Formula  Symmetry  Method  Result
Be6 O1 S5  P31m  rVV10  hole mass (harmonic mean over directions) 0.605 m_e; shear modulus (Hill average) 73.20 GPa; Young's modulus (Hill average) 177.9 GPa; highest zone-centre vibration of the computed cell 645.4 cm⁻¹; energy of mixing from BeO and BeS in the P63mc structure 98.01 meV/atom; Poisson's ratio (Hill average) 0.215
Ag2 Hg1 S1 Se3 Sn1  Cm  PET-OMAD-S (machine-learned potential)  formation energy -0.21 eV per atom
Nb1 Ni1 O6 V1  P1  r²SCAN  volume 11.4 Å³ per atom
K1 Se3 Tl1  Cmc2_1  GW (G0W0@HSE06)  calculated band gap 1.61 eV